r²SCAN+rVV10 run on amorphous HfO2 surface with an OH density of 6.7 nm⁻², tetrakis(dimethylamido)hafnium adsorbed on a full inhibitor layer of dichlorodimethylsilane (bound by SiMe2Cl2 + H* → SiC2H6Cl* + HCl; 3.3 per nm²), slab cell with a surface area of 1.19 nm² (remark: one patch of a glass that a learned potential made) finished: shortest Hf–Cl distance between the molecule and an inhibitor (Hf in the molecule, Cl in the inhibitor) = 3.74 Å, height of the precursor's Hf relative to the undisturbed layer's topmost non-H atom = 0.7 Å, adsorbate net charge from Bader analysis = 0.02 e
r²SCAN+rVV10 run on NH-terminated TiN(111) (a full NH monolayer on the sites of the next N layer), tetrakis(ethylmethylamido)hafnium adsorbed, slab cell with a surface area of 1.47 nm² finished: Δμ per cell on adsorption (positive for positive end outward) = -0.02 e Å, work function change ΔΦ on adsorption = 0.03 eV, shift in the adsorption energy due to zero-point vibrations = 0.04 eV, harmonic-limit adsorption entropy at 250 °C, 1 bar = -229 J/(mol K)
transition-state theory on optB88-vdW//r²SCAN+rVV10 (no better than guessing on published processes) run on bare TiN(100) surface versus an amorphous SiO2 surface with 4.1 OH per nm², initial uptake of bis(N,N'-diisopropylacetamidinato)cobalt with no inhibitor, precursor pressure at the surface 10 Pa (remark: r2SCAN+rVV10 missed its lab check on sticking probabilities; first steps on ideal surfaces, not a film's selectivity; one patch of a glass that a learned potential made; the slab has a lower form; this approach missed its lab check on selectivity; uptake on SiO2 is rough; uptake on TiN(100) may be too high) finished: log10 of the uptake rate on TiN(100) over that on SiO2 at 150 °C = 0.0, log10 of the uptake rate on TiN(100) over that on SiO2 at 250 °C = 0.8, log10 of the uptake rate on TiN(100) over that on SiO2 at 350 °C = 2.4
transition-state theory on r²SCAN+rVV10 run on bare tungsten(110), tetrakis(dimethylamido)hafnium adsorbed on a full inhibitor layer of pentanenitrile (bound by BuCN → C5H8N* + ½ H2; 2.7 per nm²), less one molecule per cell,, slab cell with a surface area of 1.48 nm² (remark: not checked against measurements; with estimated vibrations) finished: activation energy of non-dissociative desorption at 250 °C (Arrhenius) = 0.95 eV, log10(ν_des / s⁻¹) for desorption of the intact molecule at 250 °C = 19.1, 150 °C rate constant for desorption as the intact molecule, as log10(k/s⁻¹) = 7.8, 250 °C rate constant for desorption as the intact molecule, as log10(k/s⁻¹) = 10.0, 350 °C rate constant for desorption as the intact molecule, as log10(k/s⁻¹) = 11.4
transition-state theory on ωB97M-V//r²SCAN+rVV10 run on Si0.5Ge0.5(100) with Si–Ge dimers each carrying OH on the Si and H on the Ge, the OH alternating sides along the row, reaction Ge-H* + Ru(tmm)(CO)3 → Ge-Ru(CO)3(tmm·H)* (Ru(tmm)(CO)3 = tricarbonyl(trimethylenemethane)ruthenium) at a full inhibitor layer of (dimethylamino)trimethylsilane (bound by SiMe3(NMe2) + H* → SiC3H9* + C2H7N; 3.3 per nm²), 1.22 nm² surface unit cell, gas-phase pressure of 10 Pa (remark: not checked against measurements; a structure isn't fully relaxed; from a constrained structure, not a true saddle; one random arrangement of the alloy; the final products' energy is unknown; with estimated vibrations) finished: log₁₀ of the net reaction rate per surface site (s⁻¹) at 150 °C, side reactions ignored = -49.3, log₁₀ of the net reaction rate per surface site (s⁻¹) at 250 °C, side reactions ignored = -40.0, log₁₀ of the net reaction rate per surface site (s⁻¹) at 350 °C, side reactions ignored = -33.7
r²SCAN+rVV10 run on bare ruthenium(10-10), full inhibitor layer of (dimethylamino)trimethylsilane (bound by SiMe3(NMe2) → SiC5H14N* + ½ H2), 0.92 nm² supercell, coverage of 2.2 molecules/nm² finished: average C-Ru distance in the surface bonds = 2.13 Å, average N-Ru distance in the surface bonds = 2.24 Å, mean Bader charge of the largest adsorbed fragment of a molecule = -0.31 e, difference in cell dipole moment, inhibited minus uninhibited surface (positive if its positive end points outward) = 0.74 e Å
optB88-vdW//r²SCAN+rVV10 run on amorphous SiO2 with a surface F density of 4.1 nm⁻², reaction F* + Hf(MeCp)2Me(OMe) → Me* + Hf(MeCp)2F(OMe) (Hf(MeCp)2Me(OMe) = methoxo(methyl)bis(methylcyclopentadienyl)hafnium), slab cell with a surface area of 1.45 nm² (remark: r2SCAN+rVV10 missed its lab check on barriers; a lower path may exist; one patch of a glass that a learned potential made; the adsorbed molecule has a nearly broken bond; the slab has a lower form) finished: E_TS − E_IS, with the adsorbed state as initial state (IS) = 1.11 eV
transition-state theory on rev-vdW-DF2//r²SCAN+rVV10 run on Si(100)-(2×1), with one H on each dimer atom, carrying the product of Si-H* + MoCp2H2 → Si-MoH2(C5H5)* + CpH, reaction MoH2(C5H5)* + H2 → MoH3* + CpH, 1.18 nm² cell, gas at 10 Pa (remark: not checked against measurements; a barrierless path may exist; a higher saddle may lie on the way; the precursor's own reaction is doubtful; the saddle covers only part of the step) finished: Arrhenius activation energy at 250 °C, relative to the adsorbed state = 1.40 eV, common logarithm of the forward reaction rate coefficient (per second, from the adsorbed state) at 250 °C = -5.1, log10 of the rate constant of the reverse reaction in s⁻¹ at 250 °C = 2.4, log10 of the forward rate per site in s⁻¹ at 250 °C, ignoring the reverse reaction = -11.4
transition-state theory on rev-vdW-DF2//r²SCAN+rVV10 run on amorphous Al2O3 with a surface F density of 7.2 nm⁻², reaction F* + Hf(MeCp)2Me(OMe) → Me* + Hf(MeCp)2F(OMe) (Hf(MeCp)2Me(OMe) = methoxo(methyl)bis(methylcyclopentadienyl)hafnium), 2.22 nm² surface unit cell, gas-phase pressure of 10 Pa (remark: this method missed its lab check on sticking probabilities; a lower path may exist; an unconfirmed saddle; one patch of a glass that a learned potential made; the slab has a lower form; with estimated vibrations) finished: common logarithm of the forward reaction rate coefficient (per second, from the adsorbed state) at 250 °C = -2.1
r²SCAN+rVV10 run on CoSi2(111) terminating in a Si-Co-Si sandwich layer, without adsorbates, MoO2Cl2 adsorbed on a full inhibitor layer of (dimethylamino)trimethylsilane (bound by SiMe3(NMe2) → SiC5H14N* + H*; 2.7 per nm²), less one molecule per cell,, slab cell with a surface area of 1.10 nm² finished: shortest adsorbate–surface Cl–Si distance (Cl of the adsorbate, Si of the surface) = 2.26 Å, shortest adsorbate–surface O–Si distance (O of the adsorbate, Si of the surface) = 1.71 Å, height of the precursor's Mo relative to the undisturbed layer's topmost non-H atom = -3.9 Å, adsorbate net charge from Bader analysis = -1.95 e
rev-vdW-DF2//r²SCAN+rVV10 run on amorphous TiO2 substrate (OH coverage 4.1 nm⁻²) on which Mo(C6H6)2 has reacted to give surface-bound Mo(C6H6) and free C6H6, reaction Mo(C6H6)* + H2 → MoH(C6H6·H)*, slab cell with a surface area of 1.46 nm² (remark: not checked against measurements; one patch of a glass that a learned potential made; the precursor's own reaction is doubtful; the product is barely a minimum; the reference surface relaxed to a lower form) finished: energy of the adsorbed products relative to the separated reactants = 0.27 eV
HSE06-D3(BJ)//r²SCAN+rVV10 run on Cu2O(100) with 5.6 bridging OH per nm² (a model of copper's native oxide), carrying the product of O-H* + CoCp2 → O-Co(C5H5)* + CpH, reaction Co(C5H5)* + H2 → CoH* + CpH, 1.43 nm² cell (remark: not checked against measurements; a spin crossing wasn't calculated; the precursor's own reaction is doubtful) finished: TS energy relative to separated reactants = 1.22 eV